Simulation summary

hydroxylated α-cristobalite SiO2(101) (single silanols, 4.9 OH/nm²), band of the Hf-O stretch of O bonded to Ga and Hf (mixed with the Ga-O stretch of O bonded to Ga and Hf; one mode per cell) at the reacting site after the step Ga-O-H* + HfCl4 → Ga-O-HfCl3* + HCl (earlier: GaMe3 binds at O-H and loses Me as CH4, then H2O replaces the grafted group's Me with OH, releasing CH4 (twice)), supercell cross-section 1.6 nm² by rev-vdW-DF2 (remark: the product may have lower forms) → d_avg of the bonds involved in the stretching mode 1.897 Å